Formula, Symmetry, System, Method, Remark, Result
SnPtS2Se2, Pm, "sheet, 2 layers", GGA-PBE, doubtful, electron affinity 4.4 eV
Al₂AsBi, #160, -, LDA, -, cell volume per atom 27 Å3/atom
TiO₂ (titanium dioxide), #62, "(001) facet, film thickness 13.6 Å", GGA-PBE, -, mean nearest-neighbour distance 1.855 angstrom; slab thickness between the outermost nuclei 12.29 angstrom; minimum atomic pair distance r_min 1.797 angstrom
AgIn (11-20) surface, #187, film thickness 6.4 Å, GGA-PBEsol, -, mean nearest-neighbour distance 2.776 angstrom; slab thickness between the outermost nuclei 4.629 angstrom; minimum atomic pair distance r_min 2.752 angstrom
ordered Si₀.₇₅Ge₂.₂₅N₄, #1, -, GGA-PBE, doubtful, formation enthalpy -0.3 eV per atom
ordered AlAs₀.₇₅Sb₀.₂₅, #25, "neutral native Sb interstitial, cell size N_atoms = 32", LDA, -, total magnetic moment per cell 0.910 μ_B; maximum spin magnetic moment on a single atom 0.148 μ_B
Zr₂Zn, -, "slab model of the (100) surface, thickness t ≈ 8 Å", GGA-PBE, -, electronic DOS in a window of about ±0.2 eV centered on the Fermi energy 1.192 states/eV per atom
ZnGeN₂ (zinc germanium nitride), #160, "(11-20) facet, film thickness 6.4 Å", GGA-PBE, doubtful: it includes the strain energy of another functional's geometry, surface energy σ 1.1 J/m²
TiTaW₂ (010) surface, #35, film thickness 6.8 Å, LDA, -, electronic DOS in a window of about ±0.2 eV centered on the Fermi energy 1.227 states/eV per atom
kyawthuite (bismuth antimonate), -, -, GGA-PBE, -, calculated widest DOS gap near the Fermi level E_F 2.374 eV; calculated energy gap between occupied and unoccupied states 2.374 eV
TcNi, #123, -, GGA-PBEsol, -, cell volume per atom 12 Å3/atom
Si3CSn2, P3m1, "Bi substituting for Si (next to 1 Si and 3 Sn), 1 in 12", r²SCAN, -, energy of substitution 1.7 eV